compound & case & method & remark & result \\
\hline
Si(100)-(2×1), with one Cl on each dimer atom & etch step (*Si)GeCl3 + *Si-Cl → *Si-*Si + GeCl4(g), where the two that stay were already bonded before the step (GeCl4 leaving, with a neighbour's Cl; once the site has reacted with 2 Cl2; Ge in place of the reacting Si atom), 1.18 nm² cell & transition-state theory on r2SCAN+rVV10 & this method missed its lab check on barriers; includes the strain of a crowded layer & log10 k (k in s⁻¹) at 25 °C, starting from an intermediate 6.3; log10 k (k in s⁻¹) at 250 °C, starting from an intermediate 9.0; log10 k (k in s⁻¹) at 600 °C, starting from an intermediate 10.5 \\
amorphous SiO2 with 4.1 OH per nm² & reaction O-H* + (O)2Si(OEt)2* → (O)3Si(OEt)* + EtOH (later ligand exchange; following O-H* + Si(OEt)4 → O-Si(OEt)3* + EtOH and then O-H* + O-Si(OEt)3* → (O)2Si(OEt)2* + EtOH; the grafted Si is bonded to two O of the surface), 1.45 nm² cell & transition-state theory on RPBE//r2SCAN+rVV10 & r2SCAN+rVV10 missed its lab check on barriers; may be largely strain; one patch of a glass that a learned potential made & log10(k/s⁻¹) at 100 °C -14.9; log10(k/s⁻¹) at 200 °C -9.1; log10(k/s⁻¹) at 300 °C -5.3; log10(k/s⁻¹) at 400 °C -2.7 \\
otherwise clean Si(001)-2×1 & reaction I* + H* → HI(g) (recombinative desorption) at the two atoms of one dimer (Ge-I and Ge-H), 2.36 nm² cell & transition-state theory on r2SCAN+rVV10 & this method missed its lab check on barriers; the products lie above the transition state & log10(k/s⁻¹) at 400 °C 0.6; log10(k/s⁻¹) at 600 °C 3.6; log10(k/s⁻¹) at 800 °C 5.5; log10(k/s⁻¹) at 1000 °C 6.7 \\